crystal, space group, system, functional, remark, result
rhombohedral ordered In0.5Ga0.5O, R-3m, p-type conduction, r2SCAN + SOC, "The undoped crystal's own electrons and holes change the coefficient by 10 μV/K or more up to 10¹⁹ per cm³ at 300 K, up to 10²⁰ at 600 K and up to 10²⁰ at 900 K, and the second set's often at heavier doping and lower temperature too. Those values hang on the overlap, and on giving electrons and holes the same relaxation time. r2SCAN can close a real gap. HSE06 gives these bands a gap of 0.05 eV", Seebeck coefficient S at T = 600 K and doping concentration 1e+18 cm⁻³ 45 uV/K; Seebeck coefficient S at T = 600 K and doping concentration 1e+19 cm⁻³ 49 uV/K; Seebeck coefficient S at T = 600 K and doping concentration 1e+20 cm⁻³ 54 uV/K
trigonal Mg2Ga2Se5, P-3m1, electron transport, r2SCAN + SOC, "The undoped crystal's own electrons and holes change the coefficient by 10 μV/K or more up to 10¹⁸ per cm³ at 900 K, and the second set's often at heavier doping and lower temperature too. Those values hang on the gap, and on giving electrons and holes the same relaxation time. r2SCAN usually makes a gap too narrow. HSE06 gives these bands a gap of 1.24 eV", Seebeck coefficient S at T = 600 K and doping concentration 1e+18 cm⁻³ -356 uV/K; Seebeck coefficient S at T = 600 K and doping concentration 1e+19 cm⁻³ -174 uV/K; Seebeck coefficient S at T = 600 K and doping concentration 1e+20 cm⁻³ -54 uV/K
tetragonal BeGeP2, I-42d, p-type conduction, HSE06 + SOC, -, Seebeck coefficient S at T = 600 K and doping concentration 1e+18 cm⁻³ 606 uV/K; Seebeck coefficient S at T = 600 K and doping concentration 1e+19 cm⁻³ 409 uV/K; Seebeck coefficient S at T = 600 K and doping concentration 1e+20 cm⁻³ 223 uV/K; Seebeck coefficient S at T = 600 K and doping concentration 1e+21 cm⁻³ 75 uV/K
CaHfGe2O7, C2, electrons, r2SCAN + SOC, -, Seebeck coefficient S at T = 600 K and doping concentration 1e+18 cm⁻³ -485 uV/K; Seebeck coefficient S at T = 600 K and doping concentration 1e+19 cm⁻³ -290 uV/K; Seebeck coefficient S at T = 600 K and doping concentration 1e+20 cm⁻³ -118 uV/K
β-NaFeO2-type LiGaS2, -, electron transport, r2SCAN + SOC, -, Seebeck coefficient S at T = 600 K and doping concentration 1e+18 cm⁻³ -592 uV/K; Seebeck coefficient S at T = 600 K and doping concentration 1e+19 cm⁻³ -400 uV/K; Seebeck coefficient S at T = 600 K and doping concentration 1e+20 cm⁻³ -246 uV/K; Seebeck coefficient S at T = 600 K and doping concentration 1e+21 cm⁻³ -127 uV/K
NaCuZrS3, Cmcm, electrons, HSE06 + SOC, -, Seebeck coefficient S at T = 600 K and doping concentration 1e+18 cm⁻³ -670 uV/K; Seebeck coefficient S at T = 600 K and doping concentration 1e+19 cm⁻³ -472 uV/K; Seebeck coefficient S at T = 600 K and doping concentration 1e+20 cm⁻³ -280 uV/K; Seebeck coefficient S at T = 600 K and doping concentration 1e+21 cm⁻³ -104 uV/K
trigonal Sr3Ga3Ge2NbO14, P321, p-type conduction, HSE06 + SOC, -, Seebeck coefficient S at T = 600 K and doping concentration 1e+18 cm⁻³ 793 uV/K; Seebeck coefficient S at T = 600 K and doping concentration 1e+19 cm⁻³ 595 uV/K; Seebeck coefficient S at T = 600 K and doping concentration 1e+20 cm⁻³ 396 uV/K; Seebeck coefficient S at T = 600 K and doping concentration 1e+21 cm⁻³ 198 uV/K
orthorhombic Li2CdSiO4, Pmn21, p-type conduction, HSE06 + SOC, -, Seebeck coefficient S at T = 600 K and doping concentration 1e+18 cm⁻³ 809 uV/K; Seebeck coefficient S at T = 600 K and doping concentration 1e+19 cm⁻³ 610 uV/K; Seebeck coefficient S at T = 600 K and doping concentration 1e+20 cm⁻³ 412 uV/K; Seebeck coefficient S at T = 600 K and doping concentration 1e+21 cm⁻³ 218 uV/K